ordered Cd0.5Zn0.5S in P-4m2, No. 115, P-4m2 order; GGA-PBE; lattice constant a: 3.998 Å; lattice constant c: 5.749 Å; density: 4.370 g/cm³; mean distance to the nearest neighbour: 2.422 Å
Si2CGe in P3m1, No. 156, +3% biaxial strain in the (0001) plane; GGA-PBEsol; lattice constant a: 3.595 Å; lattice constant c: 5.886 Å; density: 3.548 g/cm³; mean distance to the nearest neighbour: 2.070 Å; shortest distance from Ge to its first shell of neighbours: 2.164 Å; longest distance from Ge to its first shell of neighbours: 2.164 Å